Calculated properties

We ran r²SCAN on Mg5Ag4Al in P4/mmm and found that its imaginary part of the interband dielectric function at 3 eV is 4.6 and its imaginary part of the interband dielectric function at 5 eV is 2.1.

When GdB3O6 in C2/c is calculated with r2SCAN+SOC, the spin magnetisation is 0.83 T.

We ran r²SCAN on ScIrPtSn in F-43m and found that its distance between the nearest iridium and tin atoms is 2.82 Å, its distance between the nearest scandium and iridium atoms is 2.82 Å and its distance between the nearest scandium and platinum atoms is 2.82 Å.

When Na2AcNpO6 in P21/c is calculated with r²SCAN, the neptunium 5f occupation number per atom is 3.5, the centroid of the occupied Np 5f PDOS (E_VBM = 0) is -1.88 eV, the oxygen 2p occupation number per atom is 4.6 and the centroid of the occupied O 2p PDOS (E_VBM = 0) is -1.78 eV.